Calculated properties

HfZr5Si3 (Amm2) / PET-MAD-S 1.6 (machine-learned potential) / compression modulus 115 GPa
LaInZnTe3 (P2_1/m) / PET-MAD-S 1.6 (machine-learned potential) / compression modulus 19 GPa
LaYMg2Cd4 (P4/mmm) / SevenNet-0 (machine-learned potential) / compression modulus 50 GPa
IrRh2Co2Ni3 (Fmmm) / MACE-MPA-0 (machine-learned potential) / compression modulus 237 GPa
Ca2SiTeSe3 (Amm2) / PET-OMat-S (machine-learned potential) / compression modulus 35 GPa
Co3Ni3Cu (P6_3/m) / EAM (force field) / compression modulus 168 GPa
Sc6Ir5 (Immm) / DFT-PBEsol / compression modulus 152 GPa
ThSe2Cl2 (C2/m) / rVV10 / compression modulus 23 GPa
Al2SiSe (I-42d) / DFT-PBEsol / compression modulus 63 GPa
Rh2Cu2Zn3 (R-3m) / DFT-PBEsol / compression modulus 172 GPa
Pt3Bi4Te2 (P31m) / PET-OMat-S (machine-learned potential) / compression modulus 27 GPa
MgHgZn2Te2Se2 (P1) / DFT (r2SCAN) / compression modulus 50 GPa
BaPdSbO6 (P312) / DFT (r2SCAN) / compression modulus 95 GPa
LaTl5Te4 (C2/m) / PET-MAD-S 1.6 (machine-learned potential) / compression modulus 20 GPa
Ti5AuIn4 (P4/mmm) / DFT-PBEsol / compression modulus 117 GPa
AlGaP2Te4Se4 (P1) / hybrid DFT (HSE06) / compression modulus 17 GPa